DFT results

At the r2SCAN ΔSCF on HSE06 geometries level, a Ga atom (bonded to 4 As at 2.45 to 2.47 Å; 9.0 Å into the GaAs from the interface) in a stack of Al2O3 on Ga-terminated GaAs(001) (remark: atoms' shifts narrowly missed their lab check; one small model of the interface) shows a Ga 2p core-level shift with respect to the mean binding energy in the GaAs interior of 0.01 eV.
According to optB86b-vdW on r2SCAN geometries, Zn diffusion by exchange with a vacancy in TaC (Fm3̄m) (on the C sublattice, in a pair with one C vacancy) (remark: the same calculation in r2SCAN missed its lab check) has an extrinsic diffusion activation energy (fixed vacancy concentration) of 3.07 eV.
According to B2GP-PLYP-D3(BJ)//ωB97X-D3(BJ), the gas-phase dissociative ionization e⁻ + SiMe2Ph → SiMe2 + Ph⁺ + 2 e⁻ (remark: not checked against measurements) has a thermodynamic threshold energy at 0 K of 11.44 eV.
At the LDA level, MgO:Be (rock salt, 2 Be_Mg in 16 f.u.) ((111) epilayer with +2% biaxial strain, single SQS realization, P1 symmetry, pseudocubic lattice constants a ≤ b ≤ c) (remark: the same calculation in r2SCAN+rVV10 missed its lab check; r2SCAN+rVV10 missed a lab check of how strain shifts anatase's soft mode) shows a frequency of the soft mode polarized along a of 419 1/cm, a wavenumber of the soft transverse optical phonon polarised along b of 419 1/cm, a soft TO mode frequency for E ∥ c of 383 1/cm, a fractional soft-mode contribution to ε_ion along a of 0.11, a soft-mode fraction of the ionic dielectric constant along b of 0.11 and a Δε_soft/ε_ion along c of 0.14.
At the ωB97X-D3(BJ) level, gaseous Zn(nPr)⁺ (singlet, cation of: propylzinc) shows a stockholder (Hirshfeld) charge on Zn of 0.77 e and a Hirshfeld charge on the propyl ligand of 0.23 e.
According to rev-vdW-DF2, WO₂F adspecies on the Si termination of tetragonal WSi₂(112) has a closest W(ads)–Si(surf) contact of 2.57 Å, a shortest bond from adsorbate W to surface W of 3.31 Å, a closest O(ads)–Si(surf) contact of 1.69 Å, an intra-adsorbate W–F bond length of 1.92 Å and an intra-adsorbate W–O bond length of 1.93 Å.
At the ωB97M-V//ωB97X-D3(BJ) level, the PtCl(CO) + Cl⁻ channel of DEA to gaseous PtCl₂(CO) (remark: not checked against measurements) shows a thermodynamic threshold energy at 0 K of -1.19 eV.
According to LAK on r2SCAN geometries, an In atom (neighbours O at 2.11, 2.12, 2.12 and 2.18 Å; nearest metal In at 3.17 Å; 3.79 Å from the defect) at an O vacancy holding one H (charge 0; as H on metal; the missing O was bonded to 1 In, 1 Ga and 1 Zn; nearest metals Zn at 1.9 Å, Ga at 1.9 Å, In at 2.2 Å, Ga at 3.3 Å and Ga at 3.8 Å) in amorphous In-Ga-Zn oxide (In:Ga:Zn = 3:2:1) (remark: a learned potential made the glass; this form is never the stable one in HSE06) has a s-like net spin within the atom's PAW radius of 0.062 electrons, an on-site p spin magnetisation within the PAW radius of 0.044 electrons and a d spin density integrated over the atom's PAW sphere of 0.008 electrons.
According to PBEsol on r2SCAN geometries, the coherent (111) twin boundary in InP (F4̄3m) (ortho-twin, ε_⊥ = −3%, work term at constant σ_⊥ included) has an electron potential-energy step across the fault, towards the cation face of 0.015 eV.
At the PBEsol level, tetragonal (P42/nmc) ZrO2 with Sr on 3.12% of the cation sites and compensating vacancies on 1.56% of the O sites (clamped to the polar phase's (111) plane at -3% biaxial strain, in its own lowest orientation, one quasi-random Zr31SrO63 cell) (remark: the same calculation in r2SCAN+rVV10 missed its lab check; the tetragonal cell is distorted, and is tetragonal only on average; linear only in small fields) shows a mean static k value at fixed strain of 36.0, a static permittivity normal to the film at fixed strain, with its fourfold axis at about 55° to the film's normal of 45.5, a minimum principal static dielectric constant (clamped, constant strain) of 19.3, an ε_2^S (static, ε_1^S ≤ ε_2^S ≤ ε_3^S, principal values) of 31.8 and a largest principal low-frequency dielectric constant, clamped (fixed strain) of 56.9.
According to r²SCAN, InGaZnO₄:Ce (R3m, 25% substitution on the Ga site, [Ce] = 3.1×10²¹ cm⁻³) (non-SOC calculation, crystal with distinct Ga and Zn layers, ordered array of charge-neutral dopants, undoped lattice constants from r2SCAN) (remark: not checked against measurements; its carriers are neither clearly free nor bound; the conduction band edge is ill-defined) has a shift of the lowest majority-spin component of the split CBM relative to the undoped CBM of -0.016 eV, a spectral weight of the lowest majority-spin level of the split conduction band minimum of 64 %, a majority-spin energy shift due to doping of the second-lowest-lying level of the split conduction band bottom of 1.212 eV and a spectral weight of the second-lowest level into which the conduction band edge splits (majority spin) of 20 %.
At the vdW-DF2 level, PhSH adsorbed on bare Co(0001) (molecularly adsorbed at 1.19 per nm²) (remark: the same calculation in r2SCAN+rVV10 missed its lab check; at best metastable, as a reacted form is lower in r2SCAN+rVV10) shows a binding energy to the surface (negative if bound) of -0.76 eV.
At the HSE06 on r2SCAN geometries level, an O atom (bonded to 2 Ga and 1 Zn; 3.70 Å from the defect) at interstitial H (charge -1; as a hydroxyl; nearest metals Ga at 2.5 Å, In at 2.7 Å, In at 3.0 Å, In at 3.0 Å and In at 3.3 Å) in amorphous In-Ga-Zn-O (In:Ga:Zn = 3:1:1) (remark: such values missed their lab check; a learned potential made the glass; it may ionize in a larger cell; metals trap two of the electrons, and in HSE06 such forms are almost never as stable as charge +1; includes a lasting rearrangement of the glass) shows a ¹⁷O quadrupolar coupling constant C_Q of 5.02 MHz.
According to r2SCAN+rVV10, the clean Cu(100) surface after uptake of 3.9 N atoms/nm² (cell area 1.01 nm²) has a Q_Bader (mean) of added N bound to 5 Cu of -1.23 e and a d_N-Cu (avg.), added N bound to 5 Cu of 1.913 Å.
At the ωB97M-V//r2SCAN+rVV10 level, the reaction PH3(g) → PH2* + H* (dissociative adsorption) at the two atoms of one dimer (bare As and bare As) on clean GaAs(001)-β2(2×4) (the dimer is a top one, 2.55 nm² cell) (remark: r2SCAN+rVV10 missed its lab check on barriers) shows a surface reaction barrier from the adsorbed reactant, E_act of 1.82 eV, an E_TS relative to separated reactants of 1.06 eV and a reverse activation barrier with an intermediate as starting state of 1.49 eV.
According to a mean-field microkinetic model on RPBE//rev-vdW-DF2 (worse than guessing on published processes), thermal (plasma-free) ALD of Ir on Ir(211), Ir(CH₂CHCH₂)(CO)₃ + CH₃OH chemistry (doses: 10 Pa for 2 s then 100 Pa for 10 s, with 5 s purges) (remark: this model missed its lab check; every site acts as a step edge in the model; the precursor already loosens a ligand as it lands; the model has no sink for the precursor's carbon, so any that stays limits growth; unlimited, CVD-like growth from an endless supply of gas, with solid C favoured) has a net Ir atom uptake per ALD cycle at 100 °C of 3.7 atoms/nm².
At the DD-r2SCAN level, P incorporated on the O sublattice (P(O)) in low quartz (SiO₂) (overall spin moment 2 μB when the defect charge is +1, 1 μB when it is 0) (remark: the spin is unsure; such barriers missed their lab check, and real ones can be far lower) shows a classical hole capture barrier at charge 0 from the configuration coordinate diagram of 1.70 eV and a Marcus activation energy for hole capture by the defect in charge state 0 of 1.31 eV.
According to RPBE, the Cu monomer on a monolayer of Pd strained pseudomorphically to Ru(0001) (remark: the same calculation in r2SCAN+rVV10 missed its lab check on metal adatoms; the added element's arrangement is assumed) has an atomic adsorption energy with respect to the isolated atom (negative means binding) of -2.248 eV.
According to r²SCAN, an extra Na atom in amorphous SiO2 (charge +1, mean over cells' lowest sites) (remark: a learned potential made the glass) has a Bader charge of Na of 0.92 e and a total spin magnetic moment of 0 μB.
According to ωB97X-D3(BJ), the protonolysis reaction Rh(CH₂CHCH₂)₃(g) + HI(g) → Rh(CH₂CHCH₂)₂I(g) + CH₃CHCH₂(g) has a reacting Rh-C bond length in reactant 1 of 2.13 Å, a Mayer bond order in reactant 1 of the Rh–C bond involved in the reaction of 1.77, a net charge on the Rh atom in reactant 1 by Hirshfeld partitioning of 0.39 e, a second reactant's reacting H–I bond length of 1.61 Å and a BO_Mayer(H–I) of the reacting bond in reactant 2 of 0.99.
At the PBEsol + dilute-defect thermodynamics level, a Ni-on-Al antisite defect (Ni(Al)) in Ni₅Al₃ (Cmmm) (Al(4j), setting with a < b) (remark: not checked against measurements) shows a low-T effective defect formation energy, E_f^eff, for the on-stoichiometry crystal of 1.04 eV.
At the HISS level, an O vacancy near the interface of amorphous Al2O3 on bixbyite In2O3(001) (1.9 Å into the amorphous Al2O3 from interface 1, at a site bonded to 3 Al) (remark: one site in one model; shallow levels aren't counted; includes a wider rearrangement of the stack; a lower structure may be missing) shows a stable charge state across the band gap of bixbyite In₂O₃ of 2 e.
At the LAK + defect scattering theory level, a Si self-interstitial (Siᵢ) in Mo₃Si (Pm3̄n) (remark: not checked against measurements; a host atom left its site as it relaxed) shows a residual resistivity per atomic percent in the dilute limit of 31.0 μΩ cm per at.%.
At the LDA level, a 3-layer stack of GaS in AbbA CaaC AccA stacking (registry given bottom first, anions in caps) (remark: not checked against measurements) shows an average electrostatic potential at the atoms of layer 2 relative to those of layer 1 (layers numbered from the bottom) of 30.1 mV and an average electrostatic potential at the atoms of layer 3 relative to those of layer 2 (layers numbered from the bottom) of -5.9 mV.
At the HSE06-D3(BJ)//r2SCAN+rVV10 level, bis(cyclopentadienyl)dimethylhafnium adsorbed on a full inhibitor layer of acetic acid (bound by AcOH + OH* → C2H3O2* + H2O; 6.7 per nm²), less one molecule per cell, on amorphous HfO2 with 6.7 OH per nm² (1.19 nm² cell) (remark: not checked against measurements; one patch of a glass that a learned potential made) shows a molecular E_ads, negative for exothermic adsorption of -0.77 eV.
At the rev-vdW-DF2//r2SCAN+rVV10 level, the reaction Ge2H6(g) → GeH3* + GeH3* (dissociative adsorption) at the two atoms of one dimer (bare Si and bare Si) on Si(001)-(2×1) with H on the surrounding sites and one subsurface Ga atom right under the reaction site (surface supercell of 2.36 nm²) (remark: r2SCAN+rVV10 missed its lab check on barriers) shows a surface reaction barrier from the adsorbed reactant, E_act of 0.42 eV, an E_TS relative to separated reactants of 0.01 eV and an overall kinetic barrier (largest cumulative energy climb between any state and a later one) of 0.42 eV.
According to DD-r2SCAN, a F–vacancy defect pair (F(O)–V(O)) in theta-Al₂O₃ (lowest-energy structure taken separately for each charge) (remark: not checked against measurements) has a (1+/0) level relative to the valence band maximum of 7.05 eV, a linear pressure coefficient of ε(+1/0) − E_VBM of 11 meV/GPa and a pressure coefficient of the (+1/0) transition level relative to the conduction band, as depth below the CBM of 35 meV/GPa.
According to ωB97X-D3(BJ), the transition state of the gas-phase protolysis Ru(EtCp)2 + HCOOH → Ru(EtCp)(HCOO) + EtCpH (singlet path; EtCpH: 1-ethylcyclopentadiene) has a H-C distance (forming bond) of 1.14 Å and a Mayer bond order between the bond-forming H and C atoms of 0.81.
At the HSE06 level, Pd incorporated on the Ga sublattice (Pd(Ga)) in β-Ga₂O₃ (C2/m) (lowest-energy structure taken separately for each charge) (remark: not checked against measurements) shows a (0/1-) level relative to the valence band maximum of 3.13 eV, a linear pressure coefficient of ε(0/-1) − E_VBM of 30 meV/GPa and a pressure coefficient of the (0/-1) transition level relative to the conduction band, as depth below the CBM of 17 meV/GPa.
According to rev-vdW-DF2, the reaction Ti(CH3)2Cp2(g) + 2 SiH3N(CH3)2(g) → TiSi2(s) + 2 CH3NCH2(g) + 6 C2H4(g) (remark: this method missed its lab check, putting depositions too far uphill) has an electronic contribution to the reaction energy of 3.56 eV, a reaction free energy ΔG(T = 200 °C, p_i = 1 bar for each gas) of -0.19 eV, a reaction free energy ΔG(T = 300 °C, p_i = 1 bar for each gas) of -0.97 eV and a reaction free energy ΔG(T = 400 °C, p_i = 1 bar for each gas) of -1.73 eV.
At the r2SCAN + transition-state theory with r2SCAN vibrations level, complex of one Zr atom on an Si site and one Si vacancy in ZrSi (Cmcm) (remark: this method missed its lab check on diffusion in compounds) shows a log10 D_d ∥ a (defect diffusivity in cm²/s, T = 300 °C) of -35.5.
At the LDA level, rutile TiO2 with 2 Y for Ti and 2 F for O in 8 formula units (lowest arrangement found, stress-free, space group P1, the ideal rutile cell's axes a ≤ b, single domain at 0 K and fixed strain) (remark: the same calculation in r2SCAN+rVV10 missed its lab check; the rutile cell is partly reconstructed; undoped rutile TiO2 comes out much too soft) shows a secant permittivity along c between ±1 MV/cm of 51.7, a field-induced polarisation along c at 1 MV/cm, stiffer sense of 4.48 μC cm⁻², a U_stored (1 MV/cm, E ∥ c, stiffer polarity) of 2.23 J/cm³, a field-induced polarization at 1 MV/cm along c (softer field polarity) of 4.49 μC cm⁻² and an energy storage density at 1 MV/cm in the softer direction along the c axis of 2.23 J/cm³.